When the β-LiSn (001) surface (4.3 Å film) is calculated with HSE06 hybrid DFT, the work function is 4.05 eV.
We ran PET-MAD-S 1.6 (machine-learned potential) on Ti3Ge (Cmcm) and found that its shear modulus (Hill average) is 49.01 GPa, its Young's modulus (Hill average) is 129.8 GPa, its Poisson's ratio (Hill average) is 0.325, its longitudinal speed of sound in a polycrystal is 5.794 km/s, its transverse speed of sound in a polycrystal is 2.953 km/s and its elastic Debye temperature is 391.2 K.
We ran r²SCAN+SOC on neutral La_i in LaFeAl11 (P-1) (26-atom cell) and found that its density of states within about 0.4 eV of the Fermi level is 0.480 states/eV per atom.
When Zr substituting for Sc (8-fold site) in Sc4IrPt2Zn (R-3m) (1 in 16) is calculated with DFT (PBEsol), the density of states within about 0.4 eV of the Fermi level is 0.637 states/eV per atom.
We ran MS1 on the TaAs2 (100) surface (I4/mmm) (10.2 Å film) (remark: doubtful: it includes the strain energy of another functional's geometry) and found that its surface energy is 1.38 J/m2.
We ran rev-vdW-DF2 on Sc2CS (P6_3/mmc) (remark: doubtful: it includes the strain energy of another functional's geometry) and found that its formation energy is -1.53 eV/atom.
When RhAg8 (I4/mmm) is calculated with DFT (PBEsol), the formation energy is 0.08 eV/atom.
When YScAu2Ga2 (P-3m1) is calculated with r2SCAN meta-GGA, the formation energy is -0.87 eV/atom.
When Zn2OSe (I-42d) is calculated with r2SCAN meta-GGA, the formation energy is -1.15 eV/atom.
We ran TASK on CrSn2 (Fddd) (remark: not the ground state) and found that its net magnetic moment is 1.25 μB/atom.
When Cu_Ru in RuIr3Co3 (P6_3/m) (1 in 4) is calculated with DFT (PBEsol), the density of states within about 0.4 eV of the Fermi level is 1.333 states/eV per atom, the spin polarisation near the Fermi level is 2.52 % and the largest spin moment on one atom is 1.192 μB.
When the (110) surface of Y2ScInN4 (Pmm2) (8.4 Å film) is calculated with HSEsol, the electron affinity is 2.70 eV.
We ran HSE06 hybrid DFT on NbMoW4CN5 (Pm) (remark: doubtful: this method may have relaxed the cell to another structure than the given one) and found that its volume is 10.2 Å³/atom.
We ran HSE06 hybrid DFT on a (11-20) surface slab of RbBS2 (about 8 Å thick, with Na for the outermost Rb) and found that its electron affinity is 1.79 eV.
When Ba3Fe2SnO9 (P-3m1) is calculated with r2SCAN meta-GGA, the shear modulus (Hill average) is 94.20 GPa, the Young's modulus (Hill average) is 235.3 GPa, the elastic constant C11 is 294.3 GPa, the elastic constant C12 is 93.80 GPa, the elastic constant C13 is 80.44 GPa and the elastic constant C33 is 308.7 GPa.
When Hf2Nb16C15 (P1) (close pair) is calculated with HSE06 hybrid DFT (remark: doubtful: it includes the strain energy of another functional's geometry), the interaction energy of the pair (negative for attraction) is 0.139 eV.
When the (10-10) surface of D019 Ti3In (P63/mmc) (10.1 Å film) is calculated with DFT-LDA (remark: doubtful: it includes the strain energy of another functional's geometry), the surface energy is 1.97 J/m2.
We ran r²SCAN+rVV10 on ZrTiGe (P-62m) (remark: doubtful: it includes the strain energy of another functional's geometry) and found that its formation energy is -0.58 eV/atom.
We ran r2SCAN meta-GGA on Pt_Ni (site 3 of 5) in Ni12AlSi3 (P4/mmm) (8.33% Pt) and found that its lattice constant a is 3.518 Å, its lattice constant c is 14.11 Å, its mean distance from the doped site to its 12 nearest neighbours is 2.555 Å and its change in volume per atom is 3.647 %.
We ran MACE-MPA-0 (machine-learned potential) on CsRbHOCl (Cm) (remark: doubtful) and found that its formation energy is -1.66 eV/atom.
When the (100) surface of BaBi5 (Immm) (5.1 Å film) is calculated with HSE06 hybrid DFT (remark: doubtful: it includes the strain energy of another functional's geometry), the surface energy is 0.18 J/m2.
When P_S in NpOS (P4/nmm) (1 in 8) is calculated with DFT (PBEsol) (remark: doubtful), the density of states within about 0.4 eV of the Fermi level is 1.719 states/eV per atom and the spin polarisation near the Fermi level is 97.97 %.
When NaLi2Sb (Fm-3m) is calculated with HSE06 hybrid DFT, the formation energy is -0.67 eV/atom.
We ran r2SCAN meta-GGA on GeSe (P6_3/mmc) and found that its lattice constant a is 3.841 Å, its lattice constant c is 7.058 Å, its density is 5.582 g/cm³, its mean distance to the nearest neighbour is 2.834 Å and its mean distance from Ge to its 6 nearest neighbours is 2.834 Å. Experimentally, GeSe (Pnma) has a density of 5.6 g/cm³.